DFT results

polar orthorhombic (Pca21) HfO2, (001) film at +1% biaxial strain, uniform polarization reversal with oxygen crossing the cation planes, through Pbcm
functional: HSE06 on r²SCAN+rVV10 geometries
remark: not checked against measurements
ferroelectric switching barrier: 205.0 meV per formula unit

wurtzite AlN alloyed with Ca and Si at 8.33% and 8.33% of the cation sites, respectively, stress-free, one quasi-random Al40Ca4Si4N48 cell, uniform polarization reversal through the layered hexagonal structure
functional: r²SCAN+rVV10
remark: not checked against measurements
ferroelectric switching barrier: 249.0 meV per formula unit
total energy change on polarization reversal with the dopant configuration frozen: 1.9 meV per formula unit
c-axis spontaneous polarization, half the polarization change on switching: 132.8 μC/cm²

polar orthorhombic (Pca21) Hf₀.₅Zr₀.₅O₂ with Ca on 3.12% of the cation sites and compensating vacancies on 1.56% of the O sites, (111) film at +1% biaxial strain, one quasi-random Zr16Hf15CaO63 cell, uniform polarization reversal through the tetragonal structure
functional: HSE06 on r²SCAN+rVV10 geometries
remark: not checked against measurements
ferroelectric switching barrier: 40.3 meV per formula unit

polar orthorhombic (Pca21) HfO₂ with Gd on 6.25% of the cation sites and Nb on 6.25% of the cation sites, stress-free, one quasi-random Hf28Gd2Nb2O64 cell, uniform polarization reversal with the polar and spacer layers swapping roles
functional: r2SCAN
remark: not checked against measurements; another path to the same state is lower
ferroelectric switching barrier: 51.8 meV per formula unit

polar orthorhombic (Pca21) Hf₀.₅Zr₀.₅O₂ with Gd on 6.25% of the cation sites and compensating vacancies on 1.56% of the O sites, (111) film at -2% biaxial strain, one quasi-random Hf15Zr15Gd2O63 cell, lowest unconstrained path found for polarization reversal in 32 formula units
functional: HSE06 on r²SCAN+rVV10 geometries
remark: not checked against measurements
ferroelectric switching barrier: 35.7 meV per formula unit

polar orthorhombic (Pca21) ZrO2 with Gd on 3.12% of the cation sites and F on 1.56% of the anion sites, stress-free, one quasi-random Zr31GdO63F cell, uniform polarization reversal through the tetragonal structure
functional: r2SCAN
remark: not checked against measurements
ferroelectric switching barrier: 39.6 meV per formula unit
total energy change on polarization reversal with the dopant configuration frozen: 2.7 meV per formula unit
c-axis spontaneous polarization, half the polarization change on switching: 49.7 μC/cm²

polar orthorhombic (Pca21) HfO₂ with Sb on 18.8% of the cation sites and compensating vacancies on 4.69% of the O sites, stress-free, one quasi-random Hf26Sb6O61 cell, uniform polarization reversal with oxygen crossing the cation planes, through Pbcm
functional: r2SCAN
remark: not checked against measurements
ferroelectric switching barrier: 194.5 meV per formula unit
total energy change on polarization reversal with the dopant configuration frozen: 62.9 meV per formula unit
c-axis spontaneous polarization, half the polarization change on switching: 76.2 μC/cm²

w-GaN:Y with Y at 33.3% of cation sites, (0001) film at 0% biaxial strain, one quasi-random Ga32Y16N48 cell, lowest unconstrained path found for polarization reversal in 48 formula units
functional: LDA
remark: not checked against measurements
ferroelectric switching barrier: 52.2 meV per formula unit

polar orthorhombic (Pca21) ZrO₂ with Y on 6.25% of the cation sites and compensating vacancies on 1.56% of the O sites, (001) film at 0% biaxial strain, one quasi-random Zr30Y2O63 cell, uniform polarization reversal through the tetragonal structure
functional: r2SCAN
remark: not checked against measurements
ferroelectric switching barrier: 31.7 meV per formula unit
total energy change on polarization reversal with the dopant configuration frozen: 14.2 meV per formula unit
c-axis spontaneous polarization, half the polarization change on switching: 46.2 μC/cm²

wurtzite Ga0.75Sc0.25N with Al on 16.7% of the cation sites, stress-free, one quasi-random Ga28Sc12Al8N48 cell, lowest unconstrained path found for polarization reversal in 48 formula units
functional: LDA
remark: not checked against measurements
ferroelectric switching barrier: 88.8 meV per formula unit

wurtzite GaN alloyed with Ca and Ta at 4.17% and 2.08% of the cation sites, respectively, stress-free, one quasi-random Ga45Ca2TaN48 cell, lowest unconstrained path found for polarization reversal in 48 formula units
functional: r2SCAN
remark: not checked against measurements
ferroelectric switching barrier: 106.3 meV per formula unit

HfO₂:Sr (Pca2₁, Sr on 6.25% of cation sites, 3.12% of O sites vacant for charge balance), dopants filling adjacent (010) cation planes in turn, stress-free, Hf30Sr2O62 cell, lowest unconstrained path found for polarization reversal in 32 formula units
functional: HSE06 on r²SCAN+rVV10 geometries
remark: not checked against measurements; may be too low
ferroelectric switching barrier: 40.4 meV per formula unit

w-AlN:Lu with Lu at 8.33% of cation sites, (0001) film at -2% biaxial strain, one quasi-random Al44Lu4N48 cell, uniform polarization reversal through the layered hexagonal structure
functional: HSE06 on r²SCAN+rVV10 geometries
remark: not checked against measurements
ferroelectric switching barrier: 566.1 meV per formula unit

wurtzite AlN alloyed with Zn and Si at 12.5% and 12.5% of the cation sites, respectively, stress-free, one quasi-random Al36Zn6Si6N48 cell, uniform polarization reversal through the layered hexagonal structure
functional: r2SCAN
remark: not checked against measurements
ferroelectric switching barrier: 298.1 meV per formula unit
total energy change on polarization reversal with the dopant configuration frozen: -1.4 meV per formula unit
c-axis spontaneous polarization, half the polarization change on switching: 136.9 μC/cm²

Mg-substituted wurtzite ZnO (50% of all cation sites) with neighboring c-plane cation layers filled one by one, stress-free, Zn24Mg24O48 cell, uniform polarization reversal through the layered hexagonal structure
functional: r²SCAN+rVV10
remark: not checked against measurements
ferroelectric switching barrier: 33.0 meV per formula unit
total energy change on polarization reversal with the dopant configuration frozen: 0.0 meV per formula unit

Si-substituted Pca2₁ Hf₀.₅Zr₀.₅O₂, 3.12% of cation sites, stress-free, one quasi-random Zr16Hf15SiO64 cell, lowest unconstrained path found for polarization reversal in 32 formula units
functional: LDA
remark: not checked against measurements
ferroelectric switching barrier: 19.1 meV per formula unit

Te-substituted Pca2₁ Hf₀.₅Zr₀.₅O₂, 3.12% of cation sites, stress-free, one quasi-random Zr16Hf15TeO64 cell, uniform polarization reversal with the polar and spacer layers swapping roles
functional: HSE06 on r²SCAN+rVV10 geometries
remark: not checked against measurements; may be too low, as this method's own top may lie elsewhere; another path to the same state is lower
ferroelectric switching barrier: 46.1 meV per formula unit

polar orthorhombic (Pca21) Hf₀.₅Zr₀.₅O₂ with Dy on 6.25% of the cation sites and compensating vacancies on 1.56% of the O sites, stress-free, one quasi-random Hf15Zr15Dy2O63 cell, uniform polarization reversal with the polar and spacer layers swapping roles
functional: HSE06 on r²SCAN+rVV10 geometries
remark: not checked against measurements
ferroelectric switching barrier: 46.3 meV per formula unit

w-AlN:B with B at 4.17% of cation sites, (0001) film at +1% biaxial strain, one quasi-random Al46B2N48 cell, uniform polarization reversal through the layered hexagonal structure
functional: r²SCAN+rVV10
remark: not checked against measurements
ferroelectric switching barrier: 358.2 meV per formula unit
total energy change on polarization reversal with the dopant configuration frozen: 0.0 meV per formula unit

polar orthorhombic (Pca21) HfO₂ with Al on 6.25% of the cation sites and Ta on 6.25% of the cation sites, stress-free, one quasi-random Hf28Al2Ta2O64 cell, lowest unconstrained path found for polarization reversal in 32 formula units
functional: HSE06 on r²SCAN+rVV10 geometries
remark: not checked against measurements
ferroelectric switching barrier: 31.4 meV per formula unit

wurtzite GaN with Y on 33.3% of the cation sites, stress-free, one quasi-random Ga32Y16N48 cell, uniform polarization reversal through the layered hexagonal structure
functional: PBEsol
remark: not checked against measurements
ferroelectric switching barrier: 225.6 meV per formula unit
total energy change on polarization reversal with the dopant configuration frozen: 0.3 meV per formula unit

wurtzite GaN alloyed with Zn and Si at 16.7% and 16.7% of the cation sites, respectively, stress-free, one quasi-random Ga32Zn8Si8N48 cell, lowest unconstrained path found for polarization reversal in 48 formula units
functional: r2SCAN
remark: not checked against measurements
ferroelectric switching barrier: 108.5 meV per formula unit

polar orthorhombic (Pca21) Hf₀.₅Zr₀.₅O₂ with Gd on 6.25% of the cation sites and Ta on 6.25% of the cation sites, stress-free, one quasi-random Hf14Zr14Gd2Ta2O64 cell, uniform polarization reversal with oxygen crossing the cation planes, through Pbcm
functional: r2SCAN
remark: not checked against measurements
ferroelectric switching barrier: 152.8 meV per formula unit
total energy change on polarization reversal with the dopant configuration frozen: 0.5 meV per formula unit
c-axis spontaneous polarization, half the polarization change on switching: 68.6 μC/cm²

polar orthorhombic (Pca21) HfO2 with Si on 6.25% of the cation sites, (111) film at -2% biaxial strain, one quasi-random Hf30Si2O64 cell, uniform polarization reversal with the polar and spacer layers swapping roles
functional: HSE06 on r²SCAN+rVV10 geometries
remark: not checked against measurements; may be too low, as this method's own top may lie elsewhere; another path to the same state is lower
ferroelectric switching barrier: 9.2 meV per formula unit

polar orthorhombic (Pca21) Hf0.5Zr0.5O2 with Mg on 3.12% of the cation sites and compensating vacancies on 1.56% of the O sites, (001) film at 0% biaxial strain, one quasi-random Zr16Hf15MgO63 cell, uniform polarization reversal with oxygen crossing the cation planes, through Pbcm
functional: LDA
remark: not checked against measurements
ferroelectric switching barrier: 146.2 meV per formula unit
total energy change on polarization reversal with the dopant configuration frozen: 0.4 meV per formula unit
c-axis spontaneous polarization, half the polarization change on switching: 66.0 μC/cm²

wurtzite GaN alloyed with Mg and Zr at 25% and 25% of the cation sites, respectively, stress-free, one quasi-random Ga24Mg12Zr12N48 cell, uniform polarization reversal through the layered hexagonal structure
functional: r²SCAN+rVV10
remark: not checked against measurements
ferroelectric switching barrier: 119.9 meV per formula unit
total energy change on polarization reversal with the dopant configuration frozen: -0.4 meV per formula unit
c-axis spontaneous polarization, half the polarization change on switching: 106.0 μC/cm²

polar orthorhombic (Pca21) HfO₂ with Ba on 3.12% of the cation sites and compensating vacancies on 1.56% of the O sites, (111) film at -2% biaxial strain, one quasi-random Hf31BaO63 cell, uniform polarization reversal with oxygen crossing the cation planes, through Pbcm
functional: r²SCAN+rVV10
remark: not checked against measurements
ferroelectric switching barrier: 138.5 meV per formula unit
total energy change on polarization reversal with the dopant configuration frozen: -5.8 meV per formula unit
c-axis spontaneous polarization, half the polarization change on switching: 62.5 μC/cm²
out-of-plane spontaneous polarization: 37.2 μC/cm²

oxygen-deficient wurtzite Zn₀.₆₇Mg₀.₃₃O (6.25% of O sites vacant, no charge compensation), stress-free, one quasi-random Zn32Mg16O45 cell, lowest unconstrained path found for polarization reversal in 48 formula units
functional: PBEsol
remark: not checked against measurements
ferroelectric switching barrier: 52.2 meV per formula unit

w-Ga₀.₇₅Sc₀.₂₅N:Y with Y at 2.08% of cation sites, stress-free, one quasi-random Ga35Sc12YN48 cell, uniform polarization reversal through the layered hexagonal structure
functional: HSE06 on r²SCAN+rVV10 geometries
remark: not checked against measurements
ferroelectric switching barrier: 265.8 meV per formula unit

polar orthorhombic (Pca21) ZrO₂ with 12.5% Ge on the cation sites, the dopants clustered on neighbouring sites, stress-free, Zr28Ge4O64 cell, lowest unconstrained path found for polarization reversal in 32 formula units
functional: r²SCAN+rVV10
remark: not checked against measurements
ferroelectric switching barrier: 5.1 meV per formula unit

w-Al₀.₇₅Sc₀.₂₅N:La with La at 16.7% of cation sites, (0001) film at -3% biaxial strain, one quasi-random Al28Sc12La8N48 cell, lowest unconstrained path found for polarization reversal in 48 formula units
functional: HSE06 on r²SCAN+rVV10 geometries
remark: not checked against measurements; the path passes a structure below both polar states; the saddle is unconfirmed
ferroelectric switching barrier: 11.5 meV per formula unit

wurtzite AlN with Sc on 8.33% of the cation sites, stress-free, one quasi-random Al44Sc4N48 cell, uniform polarization reversal through the layered hexagonal structure
functional: PBEsol
remark: not checked against measurements
ferroelectric switching barrier: 150.4 meV per formula unit
total energy change on polarization reversal with the dopant configuration frozen: 0.0 meV per formula unit